{"compound": "SiMe3(OEt) adsorbed on bare θ-TaN(0001), ending in Ta", "system": "coverage 1.12 per nm², intact", "method": "r2SCAN+rVV10", "remark": "the surface is metastable, as it has a lower form; at best metastable, as a reacted form is lower in r2SCAN+rVV10", "shortest bond from adsorbate C to surface Ta [Å]": 2.58, "shortest bond from adsorbate O to surface Ta [Å]": 2.15, "shortest bond from adsorbate H to surface Ta [Å]": 2.04, "largest change in Si-O bond length on adsorption [Å]": 0.073, "largest change in Si-C bond length on adsorption [Å]": 0.059, "largest change in C-H bond length on adsorption [Å]": 0.054}